DFT results

intermetallic PtNi2Ga in I-4m2
functional: r2SCAN+rVV10
remark: doubtful: it includes the strain energy of another functional's geometry
formation energy: -0.37 eV/atom